According to MACE-MPA-0 (machine-learned potential), α-elemental gallium (+1.6% uniaxial strain along [010]) has an energy relative to the unstrained structure of 0.762 meV per atom and a σ (uniaxial, tension positive) of 0.781 GPa.